{"compound": "CoAs2", "space_group": "P2_1/c", "method": "SevenNet-l3i5 (machine-learned potential)", "E_form [eV per atom]": -0.3, "measured": "formation enthalpy -92.1 kJ/mol, or -0.318 eV/atom"}
{"compound": "Cd10Hg2SeSTe10", "space_group": "P1", "method": "SevenNet-0 (machine-learned potential)", "V/N [Å³ per atom]": 35}
{"compound": "ε-CoSi", "system": "zinc-on-silicon substitution, 1 out of 16", "method": "PBE", "remark": "doubtful: it includes the strain energy of another functional's geometry", "substitution energy E_sub [eV]": 1.2}
{"compound": "Ca2InN", "space_group": "P21/m", "method": "PBE", "cell parameter a [angstrom]": 3.502, "unit-cell edge length b [angstrom]": 5.012, "c [angstrom]": 10.36}